DFT results

hybrid DFT (HSE06) gives SrAlSiN3 in Cc a calculated VBM–CBM gap of 4.6 eV. a learned potential, on a structure that the potential relaxed and DFT didn't predicts that Li4Cr2O5 in C2/m has a V_MLIP (MLIP-relaxed geometry, not DFT-relaxed) of 8.37 Å3/atom, an energy of formation ΔE_f from a machine-learned interatomic potential at the geometry optimized with that potential rather than DFT of -2.286 eV/atom and an energy relative to competing phases from a machine-learning potential, on a geometry optimized with the potential but not with DFT of 27 meV atom⁻¹. DFT (PBE) predicts that D022 VNi3(110) in I4/mmm (without spin polarization) has a surface formation energy of 2.7 J m-2. r²SCAN+rVV10 predicts that LaRh2Si2 in I4/mmm has a calculated density of 7.63 g/cm³, a signed distance to the hull of all other phases (positive above) of -62 meV atom⁻¹, an E_coh per atom of 6.23 eV/atom and a density of states at the Fermi energy of 0.51 per eV per atom. VASP (PBEsol) predicts that a 4H-SiC crystal grown in hydrogen (10^−1 bar, 1725 °C, anion share 0.9) with Al incorporated at 10^18.8 cm⁻³ (remark: hydrogen from H2 or its compound with the anion, whichever gives it the lower chemical potential; in holes, at the solubility limit) has a log10 of the doping limit per cubic centimeter of 19.90. r²SCAN+rVV10 gives PbCuI3 in P-3m1 a heat of formation of -0.5 eV/atom. optB86b-vdW gives Zr3I2Cl in Cm a net magnetization of 0.0 μB per atom. HSE06+D3 predicts that Zn2ZrTiN4 in Pm has a calculated E_g (direct) of 2.77 eV and a signed distance to the hull of all other phases (positive above) of 29 meV atom⁻¹. r²SCAN+rVV10 gives LiAg2I3 in Imm2 a heat of formation of -0.6 eV/atom. r²SCAN+D4 predicts that Li3BiO3(0001) in P-3 has a surface formation energy of 0.1 J m-2. DFT (r2SCAN) gives PrSmThAl4 in Imm2 a heat of formation of -0.5 eV/atom. r²SCAN+rVV10 gives Na3TaI2F6 in P-3 a net magnetization of 0.0 μB per atom. DFT (r2SCAN) predicts that Cs2Pd3Hg4Pb(0001) in R-3m has a work function of 1.1 eV. DFT (r2SCAN) gives LiTa2O6 in Cmmm a heat of formation of -2.7 eV/atom. r²SCAN+rVV10 predicts that zirconium nitride fluoride in P21/m has a V/N of 13 Å3/atom. DFT (r2SCAN) predicts that YGeBr in P4/nmm has a heat of formation of -1.3 eV/atom.